DFT results

Task: estimate the PBEsol result for La₂Ni₃ (Cmce).
Answer: density of states within about 0.2 eV of the Fermi energy 0.850 states/eV per atom

Q: What does r2SCAN give for a (110) film of V5Cr3 (about 8 Å thick, with Mo for the outermost Cr) (remark: doubtful)?
A: The density of states within about 0.2 eV of the Fermi energy is 0.752 states/eV per atom.